[SCAN] GaAlAs2 (P1), neutral Al vacancy (site 2 of 3), 24-atom cell, from the pure elements (remark: doubtful: it includes the strain energy of another functional's geometry): E_f = 4.1 eV